Crystal	Case	Theory	Remark	Reaction energy (each species adsorbed separately) [eV]
reaction Cu(acac)2* → Cu(acac)* + acac* on Al/Cu-terminated η2-CuAl(001) (axes b < c < a)	acac: acetylacetonate	r²SCAN+rVV10//rev-vdW-DF2	this method puts whole depositions too far uphill	-0.99